| compound | symmetry | system | functional | remark | result |
|---|---|---|---|---|---|
| In3AlCu2Au2Te8 | C2, no. 5 | - | r2SCAN | - | hole mass (harmonic mean over directions) 0.092 m_e; energy of mixing from AuCuIn2Te4 and AuCuAl2Te4 in the I-4 structure 5.571 meV/atom |
| NiSn2F6 | P-3, no. 147 | atomically thin sheet, 2-layer | rVV10 | doubtful | hole mass (harmonic mean over directions) 4.762 m_e |
| CaBa3O4 | Pm-3m, no. 221 | - | r2SCAN | - | hole mass (harmonic mean over directions) 0.915 m_e; shear modulus (Hill average) 42.18 GPa; Young's modulus (Hill average) 108.1 GPa; elastic constant C11 145.0 GPa; elastic constant C12 50.74 GPa; elastic constant C44 39.17 GPa |
| K2CsBr3 | Immm, no. 71 | - | PBEsol | doubtful | hole mass (harmonic mean over directions) 1.323 m_e |
| AlKSeTe | I212121, no. 24 | - | PBEsol | - | hole mass (harmonic mean over directions) 0.562 m_e; shear modulus (Hill average) 7.78 GPa; Young's modulus (Hill average) 20.95 GPa; highest zone-centre vibration of the computed cell 369.8 cm⁻¹; Poisson's ratio (Hill average) 0.347; longitudinal speed of sound in a polycrystal 3.061 km/s |
| GaAl3Cu4Te8 | C2, no. 5 | - | PBEsol | - | hole mass (harmonic mean over directions) 0.210 m_e; energy of mixing from CuGaTe2 and CuAlTe2 in the I-42d structure 0.351 meV/atom |
| SnAu2BaS4 | I222, no. 23 | - | PBEsol | - | hole mass (harmonic mean over directions) 0.477 m_e |
| InAl2Se3 | C2/m | - | rev-vdW-DF2 | - | hole mass (harmonic mean over directions) 1.216 m_e |
| LaBS3 | P21/m, no. 11 | - | LDA | - | hole mass (harmonic mean over directions) 0.545 m_e |
| Al2Ga3P4Sb | Cm, no. 8 | - | LDA | doubtful | hole mass (harmonic mean over directions) 0.282 m_e |
| Hg4CdZnSe2Te4 | C2, no. 5 | - | AM05 | - | hole mass (harmonic mean over directions) 0.819 m_e |
| HfIn2Cl2Br4 | C2/m, no. 12 | - | PBEsol | - | hole mass (harmonic mean over directions) 0.658 m_e |